optB88-vdW on rev-vdW-DF2 geometries predicts that an ordered monolayer of the thiol C12H26S (R-SH → RS* + ½ H2, R = dodecyl) on bare θ-TaN(0001), ending in Ta (5.38 molecules per nm², 2 per cell) (remark: not checked against measurements; the uncoated surface has a lower, rebuilt form) has a grafting energy per molecule from the vapour onto the ungrafted surface (favourable when negative) of -3.91 eV.
r²SCAN+rVV10 predicts that a C atom (in C2H5; bonded to 2 H and C, and to Hf of the surface) of the adsorbed product of the step GaEt3 → GaEt2* + Et* on bare m-HfO₂(-111) surface (θ = 0.76 nm⁻²) (remark: the product may have lower forms) has a min. C-H bond distance of 1.09 Å, a length of the longest carbon–hydrogen bond of 1.10 Å, a bond length d(C-C) of 1.53 Å, a d(C–Hf_surf) of 2.26 Å and a z coordinate relative to the highest non-hydrogen atom of the slab without adsorbate of 1.4 Å.
HSE06 at r²SCAN's lattice gives a defect pair of a carbon self-interstitial and oxygen at an interstitial site in 4H-SiC (4H polytype, charge -1, Cs symmetry, local vibrational mode: the 2nd highest of 5 found about its light atoms) a harm. freq. of 1070 cm⁻¹.
rev-vdW-DF2 predicts that an ordered monolayer of the alkyne C14H26 (Si-H* + R-C≡CH → Si-CH=CHR*, R = dodecyl) on Si(110) with a full monolayer of atomic H in atop positions (coverage 3.19 molecules nm⁻², 2 per surface cell) (remark: not checked against measurements) has a grafting energy per molecule from the vapour onto the ungrafted surface (favourable when negative) of -2.98 eV and an areal reaction energy ΔE/A (uncoated surface and gas as reference, ΔE < 0 favorable) of -9.5 eV/nm².